Compound	Case	Functional	Remark	Result
TiHNCl adsorbed on the N/Ti-terminated TiN(100) surface	-	optB88-vdW//rev-vdW-DF2	the same calculation in rev-vdW-DF2 missed its lab check	E_form using solid Ti and HCl, NH3 and H2 gases as references -3.01 eV
F on O's site in amorphous InGaZnO4 of low density (4.75 g/cm³)	at an O site originally bonded to Ga at 1.82 Å, In at 2.15 Å, In at 2.16 Å, Fermi level at the conduction band minimum, against ½F2 and ½O2	HSE06 (relaxed in HSE06)	a learned potential made the glass; not checked against measurements; one site in one model; includes a lasting rearrangement of the glass	formation energy in charge state -1 -0.52 eV